According to r2SCAN+U, Cu6FeSbO8 (space group C2/m, #12) has a magnetization M of 0.00 μB per atom. At the r2SCAN level, W3In (space group Cmcm, #63) shows a magnetization M of 0.00 μB per atom. According to r2SCAN+rVV10, RuWO6 (space group P21, #4) has a magnetization M of 0.00 μB per atom. According to r2SCAN+rVV10, MoMnRu6 (space group P-6m2, #187) has a magnetization M of 0.16 μB per atom. At the r2SCAN level, Li6O2(O2) (space group P-3m1, #164) shows a magnetization M of 0.00 μB per atom. At the r2SCAN+U level, NaGaCr2O4 (space group P21/m) shows a magnetization M of 0.00 μB per atom. According to r2SCAN, Sr5O4 (space group I4/mmm) has a magnetization M of 0.00 μB per atom. At the r2SCAN+rVV10 level, Ge5Te3 (space group R3m, #160) shows a magnetization M of 0.00 μB per atom. According to r2SCAN0, silicon dioxide (space group Pa-3, #205) has a magnetization M of 0.00 μB per atom. At the r2SCAN level, NbOF (space group R-3m, #166) shows a magnetization M of 0.00 μB per atom. At the r2SCAN+rVV10 level, Th2CoC2 (space group I4/mmm) shows a magnetization M of 0.00 μB per atom. At the r2SCAN level, LiNi2Pd9Te2 (space group P4/mmm, #123) (remark: the magnetic order is undecided) shows a magnetization M of 0.15 μB per atom. According to r2SCAN, Sc2Co3Ni5 (space group P3m1, #156) (remark: the magnetic order is undecided) has a magnetization M of 0.61 μB per atom. According to r2SCAN, MoRe4C3 (space group P-6m2, #187) has a magnetization M of 0.00 μB per atom. At the r2SCAN level, SrVO3F (space group R3, #146) shows a magnetization M of 0.00 μB per atom. At the r2SCAN level, MnPd7Be8 (space group Pm-3m, #221) shows a magnetization M of 0.00 μB per atom. According to r2SCAN+rVV10, PdTa2O6 (space group Immm, #71) has a magnetization M of 0.00 μB per atom. According to r2SCAN+rVV10, Au5SbS4 (space group P1, #1) has a magnetization M of 0.00 μB per atom. At the r2SCAN level, BaInNb2N5 (space group P21, #4) shows a magnetization M of 0.00 μB per atom. According to r2SCAN, Ga5RuO4 (space group P2/m, #10) has a magnetization M of 0.00 μB per atom. According to r2SCAN, Sr2MgAlN3 (space group Pc, #7) has a magnetization M of 0.00 μB per atom. At the r2SCAN level, L12 ZrIr3 (space group Pm-3m) shows a magnetization M of 0.00 μB per atom. According to r2SCAN, Pt3Ge5 (space group Pmn21) has a magnetization M of 0.00 μB per atom. At the r2SCAN+rVV10 level, Li2Mg4BiSbTe2 (space group Cm) shows a magnetization M of 0.00 μB per atom. At the r2SCAN level, GdIn2O4 (space group P31m) (remark: the magnetic order is undecided) shows a magnetization M of 0.33 μB per atom. At the r2SCAN+rVV10 level, Cs2BaTe2 (space group Ibam, #72) shows a magnetization M of 0.00 μB per atom. At the r2SCAN level, W9Si (space group P4/mmm) shows a magnetization M of 0.00 μB per atom. According to r2SCAN+rVV10, SrTaCu2As3 (space group P2221) has a magnetization M of 0.00 μB per atom. At the r2SCAN level, Mg2CoO4 (space group Fd-3m, #227) shows a magnetization M of 0.00 μB per atom. At the r2SCAN+U level, CuHfO3 (space group P63cm, #185) (remark: the magnetic order is undecided) shows a magnetization M of 0.00 μB per atom. At the vdW-DF3-opt2 level, Bi2Ge2Te2Se3 (space group P-3m1, #164) shows a magnetization M of 0.00 μB per atom. According to r2SCAN+rVV10, AgBi2Te4 (space group Cm, #8) has a magnetization M of 0.00 μB per atom.